{"formula": "C10H24N2O2", "sg": "P21", "xc": "r2SCAN with spin–orbit coupling", "energy separation of the spin-split valence bands [meV]": 0.00, "conduction-electron spin splitting [meV]": 0.00}
{"formula": "MgZnF4", "sg": "C2/m", "xc": "r2SCAN with spin–orbit coupling", "energy separation of the spin-split valence bands [meV]": 0.00, "valence-band linear Rashba/Dresselhaus spin-splitting coefficient [eV Å]": 0.00, "conduction-electron spin splitting [meV]": 0.00, "coefficient α of the linear-in-k spin splitting in the conduction band [eV Å]": 0.00}